| crystal | system | functional | remark | result |
|---|---|---|---|---|
| clean Mo(110) surface | inhibitor layer of benzoic acid (bound by PhCOOH → C7H5O2* + ½ H2), surface cell area 1.54 nm² | rev-vdW-DF2//r²SCAN+rVV10 | r2SCAN+rVV10 missed its lab check on layers' densities and losses | areal density at saturation (limit: no sites left, or further molecules bound more than 2.0 eV less strongly than the first) 2.0 molecules per nm² |
| amorphous HfO2 with 6.7 F per nm² | inhibitor layer of butanethiol (bound by BuSH + F* → C4H9S* + HF), 1.19 nm² cell | ωB97M-V//r²SCAN+rVV10 | r2SCAN+rVV10 missed its lab check on layers' densities and losses; one patch of a glass that a learned potential made; sensitive to the site; the full layer is unfavourable at 200 °C and 100 Pa; the slab has a lower form; this layer may not form | areal density at saturation (limit: no sites left, or further molecules bound more than 0.8 eV less strongly than the first) 4.2 molecules per nm² |
| amorphous SiO2 surface bearing 4.1 OH groups per nm² | inhibitor layer of dichlorodimethylsilane (bound by SiMe2Cl2 + H* → SiC2H6Cl* + HCl), surface cell area 1.45 nm² | HSE06-D3(BJ)//r²SCAN+rVV10 | r2SCAN+rVV10 missed its lab check on layers' densities and losses; one patch of a glass that a learned potential made; the slab has a lower form; this layer may not form | areal density at saturation (limit: no sites left, or further molecules bound more than 0.7 eV less strongly than the first) 2.8 molecules per nm² |
| bare Cu(100) | inhibitor layer of (dimethylamino)trimethylsilane (bound by SiMe3(NMe2) → SiC5H14N* + ½ H2), 1.01 nm² cell | RPBE//r²SCAN+rVV10 | r2SCAN+rVV10 missed its lab check on layers' densities and losses; the full layer is unfavourable at 200 °C and 100 Pa | areal density at saturation (limit: no sites left, or further molecules bound more than 0.5 eV less strongly than the first) 2.0 molecules per nm² |
| clean TiN(100) | inhibitor layer of trimethoxy(phenyl)silane (bound by SiPh(OMe)3 → SiC8H11O2* + CH3O*), surface cell area 1.78 nm² | RPBE//r²SCAN+rVV10 | r2SCAN+rVV10 missed its lab check on layers' densities and losses; the full layer's count is a toss-up | areal density at saturation (limit: no sites left, or further molecules bound more than 0.5 eV less strongly than the first) 1.7 molecules per nm² |
| bare Ru(0001) | inhibitor layer of butyltrihydroxysilane (bound by Si(nBu)(OH)3 → SiC4H11O3* + ½ H2), 1.57 nm² cell | optB88-vdW//r²SCAN+rVV10 | r2SCAN+rVV10 missed its lab check on layers' densities and losses | areal density at saturation (limit: no sites left, or further molecules bound more than 1.3 eV less strongly than the first) 5.7 molecules per nm² |
| amorphous Al2O3 surface bearing 7.2 OH groups per nm² | inhibitor layer of pinacolborane (bound by HBpin + H* → BC6H12O2* + H2), surface cell area 1.11 nm² | ωB97M-V//r²SCAN+rVV10 | r2SCAN+rVV10 missed its lab check on layers' densities and losses; one patch of a glass that a learned potential made; the slab has a lower form | areal density at saturation (limit: no sites left, or further molecules bound more than 0.6 eV less strongly than the first) 2.7 molecules per nm² |
| clean W(110) surface | inhibitor layer of methanethiol (bound by MeSH → CH3S* + ½ H2), surface cell area 1.48 nm² | optB88-vdW//r²SCAN+rVV10 | r2SCAN+rVV10 missed its lab check on layers' densities and losses; its electronic state is in doubt | areal density at saturation (limit: no sites left, or further molecules bound more than 2.0 eV less strongly than the first) 8.1 molecules per nm² |